First-principles data

r2SCAN+D3(BJ) gives a 2D form of gallium sulfide (GaS) (space group #166) (2-layer stack) a mean distance to the nearest neighbour of 2.329 Å, a height between the outermost atoms of 12.34 Å and a mean spacing of the layers of 7.763 Å.
PBE+D3(BJ) gives a 2D form of ordered InTe0.25Se0.25S0.5 (space group #8) (1L nanosheet) a mean distance to the nearest neighbour of 2.597 Å, a height between the outermost atoms of 5.665 Å, a lattice constant a of 4.028 Å and a lattice constant b of 6.927 Å.